DFT results

Formula & Space group & Theory & Result \\
\hline
Cu1 In1 La2 & P4/mmm, #123 & r2SCAN & log moment slope with log volume -0.42; hydrostatic bulk modulus 51.5 GPa \\
Cu6 F12 Rh1 & R$\bar{3}$, #148 & r2SCAN & volume 12 Å³ per atom \\